First-principles data

At the r2SCAN+rVV10 and r2SCAN level, tetragonal AgAlGeSe<sub>4</sub> (space group I-4) (remark: signs depend on the cell's orientation) shows a piezoelectric modulus d<sub>14</sub> of -6.1 pC/N, a piezoelectric modulus d<sub>15</sub> of -3.4 pC/N, a piezoelectric modulus d<sub>31</sub> of 1.4 pC/N and a piezoelectric modulus d<sub>36</sub> of -7.4 pC/N. According to r²SCAN, kotoite (Mg<sub>3</sub>(BO<sub>3</sub>)<sub>2</sub>) (at 600 K) has a lattice thermal conductivity along the a axis of 6.6 W/mK, a κ<sub>L</sub>,b of 6.1 W/mK and a c-axis phonon thermal conductivity k<sub>ph</sub> of 5.1 W/mK. According to HSE, La3Ga5NbO14 (space group C2) has an electronic part of the relative permittivity (ε<sub>el</sub>) of 3.82, an index of refraction (n) of 1.95, an optical birefringence of 0.064, a below-gap reflectance of 0.104 and an electronic polarisability of 35.3 Å³ per formula unit. At the r2SCAN+SOC level, holes in quartz-type BAsO4 (space group P3121) (remark: The holes are so heavy that they may hop rather than move in bands, which the calculation assumes) shows a Seebeck coefficient at 300 K and a carrier concentration of 1e+18 cm⁻³ of 813 μV/K, a Seebeck coefficient at 300 K and a carrier concentration of 1e+19 cm⁻³ of 615 μV/K, a Seebeck coefficient at 300 K and a carrier concentration of 1e+20 cm⁻³ of 417 μV/K and a Seebeck coefficient at 300 K and a carrier concentration of 1e+21 cm⁻³ of 220 μV/K. At the r²SCAN level, hexagonal RbPbIO<sub>6</sub> (space group P6<sub>3</sub>22) (at 600 K) shows a phonon thermal conductivity of 1.3 W/mK, a lattice contribution to thermal conductivity in the isotopically pure limit of 1.3 W/mK, a κ<sub>lat</sub> (grain size 100 nm) of 1.1 W/mK, a lattice thermal diffusivity (D<sub>lat</sub>) of 0.60 mm²/s, a C<sub>V</sub> of 2.14 MJ/(m³ K) and a heat-capacity-weighted anharmonic linewidth-to-frequency ratio in percent of 4.8. At the r²SCAN level, Mg3ZnO4 (space group P4/mmm) (at 600 K) shows a cubic anharmonic force as a percentage of the harmonic force at classical thermal displacements of 19, a 4ph percentage of the scattering rate of heat-carrying modes of 15 and a Wigner coherence term as a percentage of total κ<sub>L</sub> of 8. At the HSE06+SOC level, n-type conduction in tetragonal BaSrNb<sub>4</sub>O<sub>12</sub> (space group P4/mmm) shows a Seebeck coefficient at 600 K and a carrier concentration of 1e+18 cm⁻³ of -649 μV/K, a Seebeck coefficient at 600 K and a carrier concentration of 1e+19 cm⁻³ of -452 μV/K, a Seebeck coefficient at 600 K and a carrier concentration of 1e+20 cm⁻³ of -263 μV/K and a Seebeck coefficient at 600 K and a carrier concentration of 1e+21 cm⁻³ of -104 μV/K. At the r2SCAN+U level, orthorhombic FeGe<sub>2</sub>O<sub>4</sub> (space group Imma) (remark: has imaginary modes) shows a most negative phonon frequency of -244 cm^-1, a largest phonon frequency in the Brillouin zone of 661 cm^-1 and a highest longitudinal-optic mode frequency at the Brillouin zone centre of 661 cm^-1. At the HSE06+SOC level, holes in Li2O2 (space group P-6m2) shows a (S²σ/τ)_max at T = 300 K of 14 ×10¹⁰ W/(m K² s), a (S²σ/τ)_max at T = 600 K of 39 ×10¹⁰ W/(m K² s) and a (S²σ/τ)_max at T = 900 K of 61 ×10¹⁰ W/(m K² s). At the r2SCAN+rVV10 level, monoclinic Si(SO<sub>4</sub>)<sub>2</sub> (space group C2/m) (at 600 K) shows a cubic anharmonic force as a percentage of the harmonic force at classical thermal displacements of 16, a 4ph percentage of the scattering rate of heat-carrying modes of 36 and a Wigner coherence term as a percentage of total κ<sub>L</sub> of 16. At the r2SCAN+U level, tetragonal NiCoCrO<sub>4</sub> (space group P4<sub>1</sub>22) (remark: without LO-TO splitting) shows a highest optical phonon frequency at Γ of 664 cm^-1. According to r2SCAN+SOC, n-type conduction in ZrNiSn half-Heusler (remark: The undoped crystal's own electrons and holes change the coefficient by 10 μV/K or more up to 10¹⁸ per cm³ at 600 K and up to 10¹⁹ at 900 K, and the second set's often at heavier doping and lower temperature too. Those values hang on the gap, and on giving electrons and holes the same relaxation time. HSE06 gives these bands a gap of 0.58 eV) has a Seebeck coefficient at 600 K and a carrier concentration of 1e+18 cm⁻³ of -440 μV/K, a Seebeck coefficient at 600 K and a carrier concentration of 1e+19 cm⁻³ of -449 μV/K, a Seebeck coefficient at 600 K and a carrier concentration of 1e+20 cm⁻³ of -259 μV/K and a Seebeck coefficient at 600 K and a carrier concentration of 1e+21 cm⁻³ of -95 μV/K.